gas-phase ion-pair formation e⁻ + BCl(NMe3) → BCl⁻ + NMe3⁺ + e⁻ | PBE0-D3(BJ)//ωB97X-D3(BJ) (remark: not checked against measurements) | thermochemical threshold at 0 K: 8.07 eV
(Bi, F) co-doped rutile TiO₂ with 1 Bi replacing Ti and 1 F replacing O in 8 formula units, lowest-energy arrangement identified, zero stress, space group Cm (No. 8) | PBEsol (remark: not checked against measurements) | lowest optical phonon frequency at q = 0 (24-atom cell, no non-analytic correction): 56 cm⁻¹ | highest optical phonon frequency at q = 0 (24-atom cell, no non-analytical correction): 812 cm⁻¹